DFT (PBEsol) gives a (100) slab of Nb₆WPt (I4/mmm) (film 9.2 angstroms in thickness) an electron work function of 4.4 eV. HSE06 hybrid DFT gives S_Se× (next to 4 Zn) in Cd₂Zn₃S₂Se₃ (Imm2) (30 atoms per supercell) a calculated largest eigenvalue gap in the neighborhood of the Fermi level of 2.021 eV and a calculated E_gap (HOMO-LUMO) of 2.021 eV.